1. GaNiTi [P63/mmc]: PBE magnetic moment 0.00 μB/atom
2. TiCoY2O6 [P21/c]: r2SCAN+U magnetic moment 0.00 μB/atom
3. TaBiRa2O6 [R32]: HSE06 magnetic moment 0.00 μB/atom
4. SrCs2Br2Cl2 [I212121]: DD-r2SCANH with spin-orbit coupling calculated band gap 7.55 eV
5. TiOF2 [P4/mbm]: r2SCAN+rVV10 volume 13.3 Å³/atom
6. CaHf3S6F2 [R-3m]: r2SCAN+rVV10 density 5.44 g/cm³, energy above competing phases 49 meV/atom, cohesive energy 5.92 eV/atom
7. ArAs2 [P-3m1]: r2SCAN+rVV10 formation energy -0.01 eV/atom
8. Zr5Ba4O14 [Cmmm]: r2SCAN density 6.03 g/cm³, energy above competing phases 33 meV/atom, cohesive energy 6.90 eV/atom
9. KAgBr2 [Cmcm]: HSEsol formation energy -1.17 eV/atom
10. V3Cu2K3F22 [P-1]: r2SCAN+U+rVV10 formation energy -2.71 eV/atom
11. MgPo [F-43m]: r2SCAN+rVV10 density 5.33 g/cm³, energy above competing phases -367 meV/atom, cohesive energy 2.86 eV/atom [observed: MgPo (NiAs type, P63/mmc): density = 6.7 g/cm³ (calculated from lattice parameters)]
12. LiTaW3B5 [P-1]: PBE formation energy -0.43 eV/atom
13. HfVGe [I4/mmm]: PBE volume 16.7 Å³/atom
14. Co4MgF10 [C2]: r2SCAN+U magnetic moment 0.40 μB/atom
15. Ga3Pd2Gd13 [Immm]: a learned potential, which relaxed it where DFT didn't volume, as a learned potential alone relaxes it 27.51 Å³ per atom, formation energy, as a learned potential alone relaxes it -0.392 eV per atom, energy above rivals, as a learned potential alone relaxes it 56 meV per atom
16. Mn3S4 [C2/m]: r2SCAN magnetic moment 0.00 μB/atom
17. NaF2 [Immm]: HSE06 calculated band gap 3.64 eV
18. Ta2TiO6 [C2/m]: r2SCAN+U density 8.10 g/cm³, energy above competing phases 35 meV/atom
19. NiNaK2F6 [Fm-3m]: r2SCAN+U density 3.28 g/cm³
20. AuTlI2 [I-42m]: HSE06 calculated band gap 2.04 eV
21. Gd2ReC2 [Pnma]: r2SCAN largest atomic moment 7.04 μB, magnetisation 0.00 T, size of the spin polarisation at Fermi level 0.0 %, lead of parallel spins over the best other order -13 meV per magnetic atom
22. K2CrB2O6 [R-3m]: r2SCAN+rVV10 density 3.31 g/cm³, cohesive energy 5.59 eV/atom, states at Fermi level 0.164 per eV per atom
23. GaYBa2Te5 [Ima2]: r2SCAN formation energy -1.48 eV/atom
24. LiSbSiO5 [Cc]: r2SCAN calculated least direct gap 3.90 eV
25. NaBeF3 [Pnma]: r2SCAN+rVV10 density 2.51 g/cm³, energy above competing phases 48 meV/atom, cohesive energy 4.84 eV/atom
26. Co3YC [Pm-3m]: r2SCAN bulk modulus 156 GPa
27. LuAgS2 [I41md]: PBE magnetic moment 0.00 μB/atom
28. La2Fe2Ga2C [C2/m]: r2SCAN density 6.65 g/cm³, energy above competing phases 81 meV/atom, cohesive energy 4.72 eV/atom, states at Fermi level 0.25 per eV per atom
29. MnSbO4 [I41md]: r2SCAN formation energy -1.78 eV/atom
30. Y2NiRuO6 [P21/c]: r2SCAN+U magnetic moment 0.00 μB/atom
31. trirutile MgSb2O6: r2SCAN density 5.99 g/cm³, energy above competing phases -139 meV/atom, cohesive energy 4.60 eV/atom [observed: density = 5.7 g/cm³ (bystromite)]
32. Nb4O3 [Pm-3m]: PBE shear modulus 65 GPa, Young's modulus 179 GPa